First-principles data

Formula  Space group  Case  Functional  Remark  Surface energy [J/m2]
CdSnO3 (11-20)  No. 161  thickness t = 8.3 Å  DFT-HSE06  -  1.20
Pd2Te3 (10-10)  No. 148  thickness t = 8.1 Å  DFT-r2SCAN  -  0.49
CsAlH2 (100)  No. 63  thickness t = 5.9 Å  PET-OMat-S+D3(BJ) (machine-learned potential)  -  0.33
HfAgCuIn (110)  No. 216  thickness t = 13.8 Å  MS1  doubtful: it includes the strain energy of another functional's geometry  1.35
La4YGa5 (101)  No. 123  thickness t = 14.4 Å  DFT-PBEsol  -  1.23
Ir3Co4  R-3m  (11-20) surface, 6.6 Å film  r2SCAN+rVV10  -  2.96
V5Ru6Si (010)  No. 65  thickness t = 12.7 Å  MACE-MPA-0 (machine-learned potential)  -  2.29
NiIn2 (100)  No. 70  thickness t = 7.9 Å  AM05  doubtful: it includes the strain energy of another functional's geometry  1.00
Pb3SSeTe (100)  No. 12  thickness t = 13.0 Å  DFT-PBEsol  -  0.35
YbIr  Pm-3m  (110) surface, 9.3 Å film  DFT-PBEsol  -  1.53
LaRh6In5  Cmmm  (010) surface, 20.4 Å film  DFT-HSE06  doubtful: it includes the strain energy of another functional's geometry  1.39
ZnHfN2 (11-20)  No. 166  thickness t = 8.3 Å  DFT-HSE06  -  1.37
FeCo4Ni7 (001)  No. 2  thickness t = 6.0 Å  DFT (LDA)  doubtful: it includes the strain energy of another functional's geometry  2.91
PtAgCu2 (11-20)  No. 166  thickness t = 5.4 Å  DFT-PBEsol  -  1.77
IrCo3 (11-20)  No. 187  thickness t = 5.2 Å  DFT-r2SCAN  doubtful: it includes the strain energy of another functional's geometry  2.61
Cu2TeSe3 (010)  No. 9  thickness t = 17.1 Å  HSE12  doubtful: it includes the strain energy of another functional's geometry  0.19